Simulation summary

With DFT-r2SCAN, we obtain for F_O in a-InGaZnO4 (cooling rate 3 K/ps) (host O site with Ga/Zn/In/In neighbours originally at 1.85/1.96/2.16/2.38 Å) (remark: a learned potential made the glass; not checked against measurements; one site in one model) a Fermi level, counted upwards from the conduction band minimum, at which the ion takes two electrons and parts into a neutral O vacancy and a distant ion (charge +1) of 0.48 eV. With DFT-r2SCAN, we obtain for nitrogen vacancy near the HfO2/GaN(0001) interface (6.2 Å into the GaN from interface 2, the N face, (000-1), of GaN against HfO2, total charge +2, reaction: H in the N vacancy → the vacancy + H on a nearby anion) (remark: one path at one site in one model; an end point may not be fully relaxed; a higher saddle may be missing; not checked against measurements) a forward barrier of 2.20 eV. Calculations on a parallel bilayer of CdI2-type ZnBr2 on SnS2 in AbC AbC stacking (sites lettered from the bottom, anions in capitals, strained to a common lattice) with rev-vdW-DF2 with spin-orbit coupling (remark: not checked against measurements) yield a valence band maximum relative to the vacuum above (at 0.28 of the way from Γ to M) of -6.852 eV, a share of the valence band maximum on layer 1 from the bottom of 94 %, a share of the valence band maximum on layer 2 from the bottom of 6 %, a conduction band minimum relative to the vacuum above (at M) of -5.337 eV, a share of the conduction band minimum on layer 1 from the bottom of 98 % and a share of the conduction band minimum on layer 2 from the bottom of 2 %. Calculations on Sb migration by the vacancy mechanism in ScAl in Pm-3m (on Sc's site, paired with a vacancy of Sc, rich limits set by the pure elements or spontaneous vacancies, ignoring other compounds) with optB86b-vdW on r2SCAN geometries (remark: the same calculation in r2SCAN missed its lab check; the whole cell distorts, so it may depend on the cell's size; may not be converged with the cell's size; an upper bound; diffusion in real samples may be far faster) yield an activation energy of diffusion with equilibrium vacancies (Sc-rich) of 1.69 eV and an activation energy of diffusion with equilibrium vacancies (Al-rich) of 0.74 eV.